Q: What does r²SCAN+U give for YCoB2O6 [Pbcn] (no spin)?
A: The density is 5.12 g/cm³.